| formula | symmetry | method | result |
|---|---|---|---|
| CsCl-type NaH | - | r2SCAN | electron occupation of the 1s subshell per hydrogen atom 1.6; barycentre of the filled part of the H 1s band referenced to the valence band edge E<sub>v</sub> -2.84 eV |
| monoclinic Ba<sub>3</sub>In<sub>2</sub> | #15 | r2SCAN | electron occupation of the 5p subshell per barium atom 6.0; occupied Ba 5p band center relative to the Fermi level -14.29 eV; electron occupation of the 5s subshell per indium atom 1.5; occupied In 5s band center relative to the Fermi level -4.91 eV; electron occupation of the 5p subshell per indium atom 3.1; occupied In 5p band center relative to the Fermi level -0.91 eV |
| tetragonal La<sub>4</sub>YCu<sub>5</sub> | #123 | r2SCAN | electron occupation of the 3d subshell per copper atom 9.7; occupied Cu 3d band center relative to the Fermi level -3.06 eV |
| tetragonal Cu<sub>2</sub>GaAlSe<sub>4</sub> | #121 | r2SCAN | electron occupation of the 4p subshell per selenium atom 4.7; barycentre of the filled part of the Se 4p band referenced to the valence band edge E<sub>v</sub> -3.99 eV |
| Nb4Ru5Al | P4/mmm | r2SCAN | electron occupation of the 4d subshell per niobium atom 4.0; occupied Nb 4d band center relative to the Fermi level -3.39 eV; electron occupation of the 4d subshell per ruthenium atom 7.3; occupied Ru 4d band center relative to the Fermi level -3.27 eV; electron occupation of the 3p subshell per aluminum atom 2.1; occupied Al 3p band center relative to the Fermi level -4.11 eV |
| hexagonal Sc<sub>3</sub>Mg<sub>3</sub>Pd<sub>2</sub> | #189 | r2SCAN | electron occupation of the 3d subshell per scandium atom 1.9; occupied Sc 3d band center relative to the Fermi level -1.71 eV; electron occupation of the 4d subshell per palladium atom 9.3; occupied Pd 4d band center relative to the Fermi level -3.67 eV |
| tetragonal Ru<sub>2</sub>CuZn | #99 | r2SCAN | electron occupation of the 4d subshell per ruthenium atom 7.3; occupied Ru 4d band center relative to the Fermi level -2.90 eV; electron occupation of the 3d subshell per copper atom 9.8; occupied Cu 3d band center relative to the Fermi level -2.92 eV; electron occupation of the 3d subshell per zinc atom 10; occupied Zn 3d band center relative to the Fermi level -7.37 eV |
| rhombohedral LaAl<sub>3</sub>H<sub>12</sub> | #166 | r2SCAN | electron occupation of the 5d subshell per lanthanum atom 1.9; barycentre of the filled part of the La 5d band referenced to the valence band edge E<sub>v</sub> -2.68 eV; electron occupation of the 4f subshell per lanthanum atom 0.3; barycentre of the filled part of the La 4f band referenced to the valence band edge E<sub>v</sub> -0.98 eV; electron occupation of the 3p subshell per aluminum atom 1.7; barycentre of the filled part of the Al 3p band referenced to the valence band edge E<sub>v</sub> -2.97 eV |
| tetragonal DyBi<sub>2</sub>O<sub>4</sub>Br | #123 | r2SCAN | electron occupation of the 2p subshell per oxygen atom 5.0; barycentre of the filled part of the O 2p band referenced to the valence band edge E<sub>v</sub> -2.42 eV; electron occupation of the 4p subshell per bromine atom 5.6; barycentre of the filled part of the Br 4p band referenced to the valence band edge E<sub>v</sub> -1.73 eV |
| SrAmHfTiO6 | F-43m | r2SCAN+U | electron occupation of the 6d subshell per americium atom 0.9; occupied Am 6d band center relative to the Fermi level -5.63 eV; electron occupation of the 5f subshell per americium atom 6.8; occupied Am 5f band center relative to the Fermi level -0.32 eV; electron occupation of the 5d subshell per hafnium atom 1.8; occupied Hf 5d band center relative to the Fermi level -6.34 eV |
| orthorhombic La<sub>4</sub>Pt<sub>3</sub>Si | #25 | r2SCAN | electron occupation of the 3p subshell per silicon atom 2.9; occupied Si 3p band center relative to the Fermi level -2.00 eV |
| La3YAl4 | P4/mmm | r2SCAN | electron occupation of the 3p subshell per aluminum atom 2.0; occupied Al 3p band center relative to the Fermi level -1.69 eV |
| monoclinic K<sub>2</sub>CaCeO<sub>4</sub> | #10 | r2SCAN | electron occupation of the 3p subshell per potassium atom 6.0; barycentre of the filled part of the K 3p band referenced to the valence band edge E<sub>v</sub> -12.43 eV; electron occupation of the 5d subshell per cerium atom 1.5; barycentre of the filled part of the Ce 5d band referenced to the valence band edge E<sub>v</sub> -1.95 eV; electron occupation of the 4f subshell per cerium atom 0.9; barycentre of the filled part of the Ce 4f band referenced to the valence band edge E<sub>v</sub> -0.77 eV |
| rhombohedral Mn<sub>3</sub>VSb<sub>2</sub>(PO<sub>4</sub>)<sub>6</sub> | #146 | r2SCAN+U | electron occupation of the 3d subshell per manganese atom 5.0; barycentre of the filled part of the Mn 3d band referenced to the valence band edge E<sub>v</sub> -3.08 eV; electron occupation of the 3d subshell per vanadium atom 2.9; barycentre of the filled part of the V 3d band referenced to the valence band edge E<sub>v</sub> -3.95 eV; electron occupation of the 5s subshell per antimony atom 1.7; barycentre of the filled part of the Sb 5s band referenced to the valence band edge E<sub>v</sub> -7.47 eV |
| monoclinic Cs<sub>3</sub>Nd<sub>2</sub>ErS<sub>6</sub> | #12 | r2SCAN+rVV10 | electron occupation of the 5p subshell per cesium atom 6.0; barycentre of the filled part of the Cs 5p band referenced to the valence band edge E<sub>v</sub> -7.87 eV; electron occupation of the 5d subshell per neodymium atom 1.8; electron occupation of the 5d subshell per erbium atom 1.8; electron occupation of the 3p subshell per sulfur atom 4.9; barycentre of the filled part of the S 3p band referenced to the valence band edge E<sub>v</sub> -1.26 eV |
| triclinic Mn<sub>5</sub>Sb(PO<sub>4</sub>)<sub>6</sub> | #1 | r2SCAN+U | electron occupation of the 3p subshell per phosphorus atom 1.0; barycentre of the filled part of the P 3p band referenced to the valence band edge E<sub>v</sub> -6.03 eV; electron occupation of the 2p subshell per oxygen atom 5.0; barycentre of the filled part of the O 2p band referenced to the valence band edge E<sub>v</sub> -3.89 eV |